H2CoO2 (C2/m), Fe substituting for Co, 1 in 10 by r2SCAN+rVV10 -> total magnetic moment per cell 1 Bohr magnetons, maximum spin magnetic moment on a single atom 3.523 Bohr magnetons
Al₂GaO₆Sc (Cm), neutral Al-site vacancy (VAl) (site 1 of 2), 30 atoms per supercell by PBEsol -> total magnetic moment per cell 3 Bohr magnetons, maximum spin magnetic moment on a single atom 0.615 Bohr magnetons
AsGa₅InP₅ (P3m1), substitutional Ti on the Ga site (TiGa) (site 4 of 5), x_Ti = 20% by PBEsol -> total magnetic moment per cell 0.999 Bohr magnetons, maximum spin magnetic moment on a single atom 0.738 Bohr magnetons
stishovite (O₂Si) (P4₂/mnm), neutral Si-site vacancy (VSi), 48 atoms per supercell by PBE (remark: doubtful: the moment doesn't fit the electron count, so bands are partly filled on this k-mesh) -> total magnetic moment per cell 3.006 Bohr magnetons, maximum spin magnetic moment on a single atom 0.328 Bohr magnetons
Pt₃SSe₇Ti (P3m1), neutral Se-site vacancy (VSe) (site 5 of 7), 36 atoms per supercell by PBE+D3(BJ) -> total magnetic moment per cell 2.212 Bohr magnetons, maximum spin magnetic moment on a single atom 0.499 Bohr magnetons
GeSi₂ (P3m1), substitutional P on the Si site (PSi) (site 7 of 8), x_P = 12.5% by PBEsol (remark: doubtful) -> total magnetic moment per cell 0.168 Bohr magnetons, maximum spin magnetic moment on a single atom 0.025 Bohr magnetons
Mo₂STe₃ (P3m1), neutral Mo-site vacancy (VMo) (next to 3 S and 3 Te), 24 atoms per supercell by rev-vdW-DF2 (remark: doubtful) -> total magnetic moment per cell 0.374 Bohr magnetons, maximum spin magnetic moment on a single atom 0.064 Bohr magnetons
Li2TaSbO6 (R3), neutral Li vacancy (site 1 of 2), 40-atom cell by LDA -> total magnetic moment per cell 0.999 Bohr magnetons, maximum spin magnetic moment on a single atom 0.116 Bohr magnetons
GaAlN2 (P3m1), C substituting for N (next to 3 Al and 1 Ga), 1 in 18 by r2SCAN -> total magnetic moment per cell 1 Bohr magnetons, maximum spin magnetic moment on a single atom 0.260 Bohr magnetons
N₂Sr₂Zn (I4/mmm), substitutional Al on the Zn site (AlZn), 1-in-5 replacement by PBE -> total magnetic moment per cell 0.912 Bohr magnetons, maximum spin magnetic moment on a single atom 0.260 Bohr magnetons
InGaAl2O6 (R3), neutral In vacancy, 40-atom cell by PBE -> total magnetic moment per cell 2.998 Bohr magnetons, maximum spin magnetic moment on a single atom 0.419 Bohr magnetons
Li₂MgO₈P₂Pb (P3̄), substitutional N on the O site (NO) (2-fold site), x_N = 12.5% by MS2 -> total magnetic moment per cell 1 Bohr magnetons, maximum spin magnetic moment on a single atom 0.568 Bohr magnetons